First-principles data

r2SCAN+rVV10//rev-vdW-DF2 predicts that Al(N(CH3)2)2Cp adsorbed on Al-terminated γ-TiAl(110) (remark: the same calculation in rev-vdW-DF2 missed its lab check; the slab's lower magnetic state isn't used) has a formation energy referenced to the free CpAl(N(CH3)2)2 molecule of -2.78 eV and a formation energy relative to Al(s), CH4(g), NH3(g) and H2(g) of 7.67 eV.
r2SCAN+rVV10 gives an otherwise bare NiSi(010) slab (Pnma, with b the smallest lattice parameter) carrying 21.3 H adatoms per nm² (cell area 1.13 nm²) (remark: a rebuilt layer, which a real surface needn't reach; from a provisional projection; the starting surface has a lower form) an average ICOHP of intact back bonds to Ni and Si before modification, for surface Si that bonds to 1 added H of -2.10 eV and a ⟨ICOHP⟩ after modification (intact back bonds to Ni and Si, surface Si with 1 added H) of -2.09 eV.